At the optB86b-vdW level, MoVSe2Te2 (Pm) (remark: doubtful: it includes the strain energy of another functional's geometry) shows a ΔEf of -0.45 eV atom⁻¹. At the PET-OMat-S (machine-learned potential) level, PbCd2Sn2Te5 (Cm) shows a ΔEf of -0.31 eV atom⁻¹. At the PBEsol level, Cu2ZnSiSe4 (P1) shows a ΔEf of -0.38 eV atom⁻¹. According to PBEsol, rhombohedral AlCr₃MnSe₈Zn (R3m) has a ΔEf of -0.56 eV atom⁻¹. At the PBEsol level, monoclinic CdHg₄STe₆Zn₂ (Cm) shows a ΔEf of -0.27 eV atom⁻¹. According to PET-OMAD-S (machine-learned potential), D019 WIr3 (P63/mmc) has a ΔEf of -0.36 eV atom⁻¹. At the vdW-DF2 level, HfSeTe (P-3m1) (remark: doubtful: it includes the strain energy of another functional's geometry) shows a ΔEf of -1.01 eV atom⁻¹. According to MACE-MPA-0 (machine-learned potential), CdAl4As4Se (R3m) has a ΔEf of -0.50 eV atom⁻¹. According to r2SCAN, orthorhombic GePdZr (Pnma) has a ΔEf of -0.96 eV atom⁻¹. At the PBEsol level, monoclinic AsF₄P₃Sr₄ (Cm) (remark: doubtful: it relaxed to a cell whose proportions differ from the given one's by over 8%) shows a ΔEf of -2.36 eV atom⁻¹. At the BEEF-vdW level, AgCu4 (P4/mmm) (remark: doubtful: it includes the strain energy of another functional's geometry) shows a ΔEf of 0.08 eV atom⁻¹. According to PBEsol, triclinic Hf₄S₃Zr₂ (P1̄) has a ΔEf of -1.13 eV atom⁻¹. At the r2SCAN+SOC level, rhombohedral Au₄Zn (R3̄m) (remark: doubtful: it includes the strain energy of another functional's geometry) shows a ΔEf of -0.07 eV atom⁻¹. According to r2SCAN, tetragonal ordered Y₄Ge₂.₅Sn₀.₅ (I4̄) has a ΔEf of -1.00 eV atom⁻¹. At the WC level, triclinic AlSbTe₃ (P1̄) (remark: doubtful: it includes the strain energy of another functional's geometry) shows a ΔEf of -0.13 eV atom⁻¹. According to HSE06, Hf2ZnIn (P4/mmm) (remark: doubtful: it includes the strain energy of another functional's geometry) has a ΔEf of -0.16 eV atom⁻¹.